DFT results

crystal	space group	case	functional	mean outward relaxation of the nearest neighbours around the defect [Å]	largest displacement magnitude among host-lattice atoms [Å]
Zr4CuC2N	R-3m	neutral Cu vacancy, 32-atom cell	DFT (r2SCAN)	-0.020	0.032
CoPd2	I4/mmm	neutral Pd vacancy, 27-atom cell	DFT-PBEsol	-0.034	0.081
EuFe2P2	I4/mmm	neutral Fe-on-Eu antisite, 25-atom cell	DFT-PBEsol	-0.009	0.071
InGa7P2As6	P1	neutral Ga-on-P antisite (site 2 of 2), 32-atom cell	DFT (r2SCAN)	0.061	0.078
Ti2Cu3Al	P63/mmc	neutral Al-on-Ti antisite, 36-atom cell	DFT (r2SCAN)	0.001	0.065
MnPd6Bi	#123	neutral Bi vacancy (V_{Bi}), 32-atom host supercell	DFT (r2SCAN)	-0.059	0.115
Sn2GeSi11	#8	neutral Si vacancy (V_{Si}) (site 7 of 11), 42-atom host supercell	DFT-PBEsol	-0.458	1.147
Sb6STe8	#8	neutral Te vacancy (V_{Te}) (site 1 of 5), 30-atom host supercell	r2SCAN+D3(BJ)	-0.249	0.447
La3IrAu	#63	neutral Ir vacancy (V_{Ir}), 30-atom host supercell	DFT (r2SCAN)	0.019	0.094
Ga7As5Sb2	#44	neutral As vacancy (V_{As}) (site 1 of 3), 28-atom host supercell	DFT (r2SCAN)	-0.270	0.974
Ti3Cu	#123	neutral Ti vacancy (V_{Ti}) (next to 12 Ti), 32-atom host supercell	DFT (r2SCAN)	0.005	0.026
La3Cu4Zn7	C2/m	neutral Cu vacancy (9-fold site), 28-atom cell	DFT (r2SCAN)	0.020	0.187
ordered In0.75Ga0.25Se	#160	neutral Se vacancy (V_{Se}) (site 3 of 4), 32-atom host supercell	rVV10	0.273	0.690
Ti5O	#15	neutral O vacancy (V_{O}), 36-atom host supercell	DFT (r2SCAN)	-0.014	0.062
ordered Hf0.875Ti0.125C	#123	neutral Hf vacancy (V_{Hf}) (site 4 of 4), 32-atom host supercell	DFT (r2SCAN)	0.088	0.090
DyTl	#221	neutral Tl vacancy (V_{Tl}), 32-atom host supercell	DFT-PBEsol	-0.041	0.058
Ti2CrCo	#225	neutral Ti-on-Co antisite (Ti_{Co}), 32-atom host supercell	DFT-PBEsol	0.079	0.079
Ti2PtNiAl2	#187	neutral Al-on-Pt antisite (Al_{Pt}), 36-atom host supercell	DFT (r2SCAN)	0.019	0.128
RbAmCO5	#194	neutral O vacancy (V_{O}) (3-fold site), 48-atom host supercell	DFT-PBEsol	-0.129	0.129
MnRuFeAl	R3m	neutral Mn vacancy, 32-atom cell	DFT-PBEsol	-0.023	0.072
LaPdCd	#157	neutral Cd-on-La antisite (Cd_{La}), 27-atom host supercell	DFT (r2SCAN)	-0.041	0.108
ordered HfSnS2.5Se1.5	#6	neutral Se vacancy (V_{Se}) (site 3 of 3), 24-atom host supercell	r2SCAN+D3(BJ)	0.041	0.077
TiRh7	#225	neutral Ti vacancy (V_{Ti}), 32-atom host supercell	DFT (r2SCAN)	-0.013	0.013
pyrochlore neodymium stannate	-	neutral O vacancy (V_{O}) (next to 4 Nd), 44-atom host supercell	DFT-PBEsol	0.033	0.052